Computed values

the bcc Mo(110) / Mo-terminated A15 Mo3Si(001) junction, listed from the bottom up, matched at 20:6 surface cells, strained by up to 2%, each crystal's close-packed rows turned from the last one's by 10° by r2SCAN (remark: an idealized interface; a layer is distorted or partly rebuilt) -> shortest Mo-Si distance between the lower Mo and the upper Mo3Si 2.52 Å, shortest Mo-Mo distance (between the lower Mo and the upper Mo3Si) 2.55 Å
substitutional Mo on Ti sites at the (113) twin boundary in C54 TiSi2, 1.4 nm⁻² solute, setting a < b < c by r2SCAN (remark: the solute's site lies off the boundary plane) -> shortest molybdenum-silicon distance 2.46 Å, Bader charge q_B of the Mo impurity 0.07 e, additional expansion perpendicular to the boundary plane vs. the clean boundary 0.01 Å